Simulation summary

Within r²SCAN+rVV10, CuAu2InTe4 (space group I-42m) is found to have a quadrupole coupling size (Au) of 58.6 MHz and a highest NQR line (Au) of 29.3 MHz.
The 193Ir Mössbauer spectrum of La3IrIn3Si2 (space group P-62m) was studied in r2SCAN, where its quadrupole splitting (Ir) equals 1.27 mm/s, its field gradient Vzz (Ir) equals 8.26 ×10²¹ V/m² and its field gradient's asymmetry (Ir) equals 0.00.
The point defect V_Sr in SrSnO3 (space group Cmcm) was studied in HSE06 (remark: further charges may be stable), where its transition level above valence band (+2/0) equals 0.81 eV.
MoMn4Ga (space group F-43m) was studied in r2SCAN, where its Curie Weiss temperature equals -616 K.